In<sub>2</sub>Fe<sub>3</sub> (No. 166), -0.5% biaxial strain parallel to (0001) by GGA-PBEsol => net moment 1.2 μB per atom
CoPdGe (No. 194) by LDA (remark: not the ground state) => net moment 0.1 μB per atom
Al<sub>2</sub>CuCo (No. 123), +1.5% uniaxial strain parallel to [100] by AM05 => net moment 0.1 μB per atom
BiVBr6, sheet by GGA-PBE => net moment 0.2 μB per atom
RuVO4 (Cmmm), on the lattice of RuNbO4 by LAK => net moment 0.5 μB per atom
RhFeReTi (No. 99) by GGA-PBEsol => net moment 0.4 μB per atom
MoZrNb<sub>2</sub>O<sub>8</sub> (No. 25) by revTPSS => net moment 0.3 μB per atom
VNi2AlO6 (R3) by GGA-PBE => net moment 0.4 μB per atom